Simulation summary

[DFT-r2SCAN] Lu2FeAl3 intermetallic (R-3m), (20-25) surface plane: workfunction = 3.51 eV
[DFT-r2SCAN] Hf3Pd3Al2 intermetallic (C2/m), (010) surface plane: workfunction = 4.38 eV
[DFT-r2SCAN] tantalum niobium lead carbide (Ta7Nb8PbC16) (P-1), (10-3) surface plane: workfunction = 3.55 eV
[DFT-r2SCAN] tantalum aluminum silicide (Ta3Al2Si4) (C2), (001) surface plane: workfunction = 4.09 eV
[r²SCAN+rVV10] Y2BiO2 (I4/mmm), (103) surface: workfunction = 3.64 eV
[DFT-r2SCAN] Y2ThIr (Pnma), (031) surface: workfunction = 3.35 eV
[DFT-r2SCAN] LaNiGa2 intermetallic (Cmmm), (111) surface plane, spin-unpolarized: workfunction = 3.54 eV
[DFT-r2SCAN] molybdenum nickel phosphide (MoNiP2) (P6_3/mmc), (10-10) surface plane, spin-unpolarized: workfunction = 4.99 eV
[DFT-r2SCAN] Mn2CoSn (Imm2), (010) surface: workfunction = 4.40 eV
[DFT-PBEsol] Ta5Ru6Rh (Immm), (123) surface: workfunction = 4.80 eV
[DFT-r2SCAN] S-MgCuAl2, (010) surface plane: workfunction = 3.60 eV
[DFT-r2SCAN] RuBe3 intermetallic (I4/mmm), (110) surface plane: workfunction = 4.98 eV
[DFT-r2SCAN] FeSi-type TcSi, (210) surface plane: workfunction = 4.41 eV
[DFT-r2SCAN] CoNi3Si4 (P21/m), (012) surface, no spin: workfunction = 4.64 eV
[DFT-r2SCAN] iron silicide (Fe3Si2) (R-3m), (10-11) surface plane: workfunction = 4.69 eV
[r²SCAN+rVV10] yttrium palladium silicide (YPd2Si2) (I4/mmm), (114) surface plane: workfunction = 4.08 eV